Computed values

NiSi in Pnma, MnP-type structure, axes b < a < c, in tension along [001], other stresses relaxed / r2SCAN / transverse strain (perpendicular to the load and to [100], at 1% tensile strain) -0.8 % / transverse strain (perpendicular to the load and to [100], at 2.5% tensile strain) -2.0 % / transverse strain (perpendicular to the load and to [100], at 5% tensile strain) -3.8 % / transverse strain (perpendicular to the load and to [100], at 7.5% tensile strain) -7.0 % / transverse strain (perpendicular to the load and to [100], at 10% tensile strain) -8.9 % / transverse strain (perpendicular to the load and to [100], at 12.5% tensile strain) -9.7 %
AlN (aluminum nitride) in No. 186, ordered alloy with C substituting for 1 of 8 Al atoms, wurtzite structure, neutral Al7CN8 cell of symmetry P3m1, in tension along [0001], other stresses relaxed / r2SCAN (remark: run without spin, though a magnetic state lies lower at the highest stress; past the peak, where the crystal may have given way) / transverse strain (along [2-1-10], at 8.8% tensile strain) -1.6 %